an extra Co atom in amorphous Al2SiO5, charge +2, mean over cells' lowest sites | r2SCAN (remark: this method missed its lab check; a learned potential made the glass) | d_NN of Co 1.96 Å